Simulation summary

We ran rev-vdW-DF2 on B2NP in P-6m2 and found that its m_h* (harmonic average over directions) is 0.116 m0.
When orthorhombic YSc₄N₅ in Immm is calculated with PET-OMAD-S+D3(BJ) (machine-learned potential), the arithmetic mean of the Voigt and Reuss shear moduli is 160.9 GPa, the VRH Young's modulus is 381.5 GPa, the ν (Hill average) is 0.185, the longitudinal wave speed c_L in a polycrystal is 9.228 km s⁻¹, the isotropic aggregate V_S is 5.736 km s⁻¹ and the θ_D from the mean sound velocity is 833.9 K.
We ran DFT (LDA) on beta-cobalt and found that its bulk elastic modulus is 275 GPa. In experiments on it, the bulk modulus is 187 GPa (fcc).
When Ga4PSb2As in Pm is calculated with rSCAN, the calculated E_gap is 0.6 eV.
We ran DFT-PBEsol on a 2D sheet of ordered WTe₀.₅Se₁.₅ and found that its calculated E_gap is 1.5 eV.
When trigonal ordered ZnS₀.₅Se₀.₅ in P3m1 (+2% axial strain in the [112̄0] direction) is calculated with DFT-PBE, the strain energy per atom is 1.965 meV per atom and the uniaxial normal stress (compression negative) is 1.507 GPa.
We ran SevenNet-0 (machine-learned potential) on monoclinic Zn₂InAl₃O₈ in Cm ((010) plane strained biaxially by -1.5%) and found that its strain energy per atom is 4.056 meV per atom and its average in-plane stress (σ_xx + σ_yy)/2 (tensile > 0) is -3.983 GPa.
We ran DFT-PBE on CaY6Ag in P-6m2 and found that its volume is 31 A^3/atom.
When monoclinic TaReSe₄ in P2/m is calculated with DFT (LDA), the calculated E_gap is 0.0 eV.
We ran DFT-HSE06 on trigonal InScNP in P3m1 ((0001) plane strained biaxially by +2.25%) and found that its calculated E_gap is 1.8 eV.
We ran DFT-PBEsol on O3-type sodium chromite (-3% axial strain along [11̄00] at fixed cross-section) (remark: not the ground state) and found that its calculated E_gap is 1.0 eV.
We ran DFT-PBEsol on CsCl-type VRu and found that its formation enthalpy is -0.2 eV atom⁻¹.
We ran DFT-PBEsol on BaSrCdO3 in Imm2 and found that its volume is 17 A^3/atom.
We ran DFT-PBEsol on B2 MgAg (at p = 12 GPa) and found that its cell length a is 3.150 angstrom, its ρ is 7.019 g cm⁻³, its ⟨d_NN⟩ is 2.728 angstrom, its shortest Ag–neighbor distance in the first coordination shell is 2.728 angstrom, its maximum distance from Ag to its first-shell neighbors is 2.728 angstrom and its relative volume change is -11.63 %. As measured, MgAg (Pm-3m) at ambient pressure has a density of 6.042 g/cm³ (single crystal, 298 K). As measured, MgAg (β', Pm-3m) at ambient pressure has a = 3.31 Å (powder, 295 K, slightly Ag-rich, 17.34 wt% Mg, X-ray diffraction).
When trigonal ordered In₀.₅Ga₀.₅O in P3m1 is calculated with DFT-PBE, the volume is 18 A^3/atom.
When trigonal In₃GaTeSe₃ in P3m1 ((0001) plane strained biaxially by -2.4%) is calculated with PBE+D3(BJ), the strain component in the direction normal to (0001) is 1.402 %.
When CoCuAl in P3m1 is calculated with DFT-PBEsol (remark: without LO-TO splitting), the highest optical phonon frequency at Γ is 337 cm-1.
When a 2D sheet of tin monosulfide (SnS) is calculated with revPBE, the IP is 4.4 eV.
We ran PBEsol+D3(BJ) on trigonal ordered Ga₀.₅Al₀.₅Sb in P3m1 and found that its electron effective mass is 0.08 m0.
We ran optB88-vdW on rhombohedral Mn₂Ni₄ZnSi in R3̄m (remark: doubtful: it includes the strain energy of another functional's geometry) and found that its formation enthalpy is -0.2 eV atom⁻¹.
We ran rSCAN on SiO2 in P6222 (remark: doubtful: it includes the strain energy of another functional's geometry) and found that its structural energy difference relative to the Imma form is -7.39 meV per atom.
When monoclinic Mg₆CdZnO₈ in C2/m (+2.25% axial strain in the [100] direction) is calculated with DFT-PBE, the cell length a is 20.66 angstrom, the b is 3.040 angstrom, the unit-cell edge length c is 5.292 angstrom, the ρ is 4.537 g cm⁻³, the ⟨d_NN⟩ is 2.139 angstrom and the shortest Zn–neighbor distance in the first coordination shell is 2.194 angstrom.
When Sc5AlN6 in C2/m (+2.25% uniaxial strain along [100]) is calculated with DFT-r2SCAN, the cell length a is 16.66 angstrom, the b is 3.134 angstrom, the unit-cell edge length c is 5.440 angstrom, the ρ is 4.177 g cm⁻³, the ⟨d_NN⟩ is 2.193 angstrom and the shortest Sc–neighbor distance in the first coordination shell is 2.201 angstrom.
When hexagonal strontium zirconium selenide (SrZrSe₃) in P6₃/mmc (at p = 1 GPa) is calculated with RPBE (remark: doubtful), the mean density of states in a window of roughly ±0.2 eV centred on E_F is 0.205 states/eV per atom.
When orthorhombic NbSn₂ in Fddd (+1% axial strain in the [010] direction) is calculated with DFT (LDA), the mean density of states in a window of roughly ±0.4 eV centred on E_F is 0.520 states/eV per atom, the strain energy per atom is 0.896 meV per atom and the uniaxial normal stress (compression negative) is 1.338 GPa.
When EuPd4Si4 in I4/m is calculated with PBE+U, the formation enthalpy is -0.5 eV atom⁻¹.
We ran PET-MAD-S 1.6 (machine-learned potential) on monoclinic Ge₅C₃ in Pm and found that its bulk elastic modulus is 129 GPa.
When hexagonal Si₃As₄ in P6₃/m is calculated with DFT-PBEsol, the ρ is 3.723 g cm⁻³, the ⟨d_NN⟩ is 2.377 angstrom, the cell length a is 10.08 angstrom, the unit-cell edge length c is 3.891 angstrom and the ⟨d⟩ from the As site to its 3 NNs is 2.390 angstrom.
When trigonal ordered Si₁.₅Ge₀.₅C in P3m1 is calculated with GFN1-xTB (tight binding), the mean density of states in a window of roughly ±0.4 eV centred on E_F is 0.280 states/eV per atom.
We ran PBE+D3(BJ) on rhombohedral ZnCdSn₂O₆ in R3 and found that its electron effective mass is 0.16 m0.
We ran MACE-MPA-0 (machine-learned potential) on rhombohedral AuAsO₂ in R3̄m and found that its bulk elastic modulus is 89 GPa.
When ZnSc2SiO6 in I4/m is calculated with DFT (LDA), the volume is 9 A^3/atom.